First-principles data

We ran rev-vdW-DF2 on the conversion of adsorbed Ru(CH3) and adsorbed oxygen into adsorbed Ru(CH2) and adsorbed OH on Ru(0001) (remark: this method missed its lab check) and found that its activation barrier with respect to the separately adsorbed reactants is 1.43 eV.
We ran optB88-vdW//rev-vdW-DF2 on the surface reaction MoOCl3(ads) + AlH2(ads) → AlH2Cl(ads) + MoOCl2(ads) on Mo(110) (remark: the same calculation in rev-vdW-DF2 missed its lab check; only an estimate, as no saddle converged; further bonds break past the saddle) and found that its activation barrier with respect to the separately adsorbed reactants is 1.07 eV.
We ran rev-vdW-DF2 on the reaction C2H5* + O* → C2H4* + OH* on Rh(211) (remark: this method missed its lab check) and found that its activation barrier with respect to the separately adsorbed reactants is 1.13 eV.
We ran optB88-vdW//rev-vdW-DF2 on cyclo[CH(O)CHCHCHCHCH](ads) + O(ads) → cyclo[CCHCH(O)CHCHCH](ads) + OH(ads) on Ir(111) (remark: the same calculation in rev-vdW-DF2 missed its lab check) and found that its activation barrier with respect to the separately adsorbed reactants is 1.80 eV.